| compound | space group | case | method | remark | result |
|---|---|---|---|---|---|
| additional silver atom in the amorphous Al2O3 matrix | - | charge q = -1, E_F − E_VBM = E_g/2, mean of the per-cell minimum-energy sites | r2SCAN+rVV10 on r2SCAN geometries | not checked against measurements; a learned potential made the glass; the glass settled further in some cells | solution energy relative to bulk Ag 3.49 eV; solution energy relative to an isolated Ag atom 0.31 eV |
| PtAl2 | Fm-3m | interstitial F, most stable site, F next to 2 Al, host Pt displaced off the lattice sites, F taken from HF with release of H2 | RPBE on rescaled r2SCAN geometries | not checked against measurements; the lowest interstitial has a host atom off its site, which may take a high barrier to reach; in the undisturbed crystal it would dissolve less, bind to vacancies more strongly and perhaps move faster | E_sol (no ZPE) 0.86 eV; E_sol incl. r2SCAN ZPE 0.80 eV |
| Ni2Al3 | P-3m1 | K replacing Ni | PBEsol on r2SCAN geometries | not checked against measurements | dissolution energy of K with elemental bulk K and Ni as reference states 6.41 eV |
| Fe dissolved interstitially in a-SiCN:H with 39% H | - | charge 0 e, most stable site in each amorphous cell, cell-averaged | HSE06 on r2SCAN geometries | not checked against measurements; the glass is a bond-switching model | solution energy relative to an isolated Fe atom -2.00 eV |
| an extra Ni atom in amorphous As2Se3 | - | charge +3, Fermi level at mid-gap, mean over cells' lowest sites | DD-PBE0 on r2SCAN geometries | not checked against measurements; a learned potential made the glass; charge or spin leaves the guest in some cells; an electronic state is unsure; the guest binds to a flaw of the glass in some cells | solution energy relative to an isolated Ni atom -2.43 eV |
| RhSi | Pnma | V_Rh–Ar complex, Ar in a Rh vacancy surrounded by 3 Rh and 5 Si, Si host atoms displaced from ideal sites, vacancy creation included, Ar supplied as gas, removed Rh to pure Rh | RPBE on rescaled r2SCAN geometries | not checked against measurements | E_sol (no ZPE) 8.49 eV; E_sol incl. r2SCAN ZPE 8.53 eV |
| additional gallium atom in the amorphous Ta2O5 matrix | - | charge q = +3, E_F − E_VBM = E_g/2, mean of the per-cell minimum-energy sites | PBEsol on r2SCAN geometries | not checked against measurements; a learned potential made the glass | solution energy relative to bulk Ga -2.16 eV; solution energy relative to an isolated Ga atom -5.22 eV |
| Ta2C | P-3m1 | Be on Ta's site | PBEsol on r2SCAN geometries | not checked against measurements | dissolution energy of Be with elemental bulk Be and Ta as reference states 3.39 eV |
| IrSi | Pnma | Co replacing Ir | RPBE on r2SCAN geometries | not checked against measurements | dissolution energy of Co with elemental bulk Co and Ir as reference states 0.42 eV |
| Ta5N6 | P6_3/mcm | Mo replacing Ta, most favorable crystallographically distinct site | RPBE on r2SCAN geometries | not checked against measurements | dissolution energy of Mo with elemental bulk Mo and Ta as reference states 1.28 eV |
| Pd2Si | P-62m | Y replacing Pd, most favorable crystallographically distinct site | PBEsol on r2SCAN geometries | not checked against measurements | dissolution energy of Y with elemental bulk Y and Pd as reference states -0.49 eV |
| RuAl | Pm-3m | Nb replacing Al | r2SCAN | not checked against measurements | dissolution energy of Nb with elemental bulk Nb and Al as reference states -0.23 eV |
| W2C | P-31m | interstitial Re | optB86b-vdW on r2SCAN geometries | not checked against measurements | solution energy of Re relative to bulk Re 5.99 eV |
| Ta4N5 | I4/m | Sb on Ta's site, rich limits set by the pure elements or spontaneous vacancies, ignoring other compounds | optB86b-vdW on r2SCAN geometries | not checked against measurements | heat of solution of bulk antimony at the Ta-rich limit 6.70 eV; heat of solution of bulk antimony at the N-rich limit 4.15 eV |
| one Sc interstitial in porous carbon-doped oxide (SiCOH) with a methyl-to-Si ratio of 2/3 | - | charge q = +2, E_F − E_VBM = E_g/2, mean of the per-cell minimum-energy sites | DD-PBE0 on r2SCAN geometries | not checked against measurements; the glass is a bond-switching model | solution energy relative to an isolated Sc atom -4.33 eV |
| TaSi2 | P6_222 | vanadium replacing Si, chemical-potential range limited by precipitation of the pure elements or by vacancies forming spontaneously, without other compounds as competing phases | PBEsol on r2SCAN geometries | not checked against measurements | heat of solution of bulk vanadium at the Ta-rich limit 0.68 eV; heat of solution of bulk vanadium at the Si-rich limit 1.55 eV |
| TiN | Fm-3m | interstitial Ga | PBEsol on r2SCAN geometries | not checked against measurements | solution energy of Ga relative to bulk Ga 10.36 eV |
| TiSi | Pnma | V_Ti–S complex, S surrounded by 1 Si and 4 Ti, Si shifted off lattice sites, counting vacancy formation, S delivered from H2S with H2 evolved, removed Ti relative to pure Ti | PBEsol on rescaled r2SCAN geometries | not checked against measurements | E_sol (no ZPE) 3.19 eV; E_sol incl. r2SCAN ZPE 3.11 eV |
| TiTaN2 | I41/amd | interstitial Cd, an ordered alloy | PBEsol on r2SCAN geometries | not checked against measurements; it pushes an atom of Ta off its site | solution energy of Cd relative to bulk Cd 12.60 eV |
| additional gold atom in the amorphous InGaZnO4 matrix | - | charge q = +3, E_F − E_VBM = E_g/2, mean of the per-cell minimum-energy sites | r2SCAN | not checked against measurements; a learned potential made the glass | solution energy relative to bulk Au 1.49 eV; solution energy relative to an isolated Au atom -1.94 eV |
| extra silver atom in a bond-switched, ordinary-density glassy SiO2 model | - | charge 0 e, most stable site in each amorphous cell, cell-averaged | DD-PBE0 on r2SCAN geometries | not checked against measurements; the glass is a bond-switching model | solution energy relative to an isolated Ag atom 0.11 eV |
| TiSi2 | Cmcm | Zn replacing Ti, chemical-potential range limited by precipitation of the pure elements or by vacancies forming spontaneously, without other compounds as competing phases | r2SCAN | not checked against measurements | heat of solution of bulk zinc at the Ti-rich limit 4.09 eV; heat of solution of bulk zinc at the Si-rich limit 2.68 eV |
| MoSi2 | I4/mmm | Ga on Mo's site, rich limits set by the pure elements or spontaneous vacancies, ignoring other compounds | RPBE on r2SCAN geometries | not checked against measurements; may not be converged with the cell's size | heat of solution of bulk gallium at the Mo-rich limit 4.38 eV; heat of solution of bulk gallium at the Si-rich limit 3.00 eV |
| RhAl | Pm-3m | Cd replacing Rh | RPBE on r2SCAN geometries | not checked against measurements; may not be converged with the cell's size | dissolution energy of Cd with elemental bulk Cd and Rh as reference states 3.74 eV |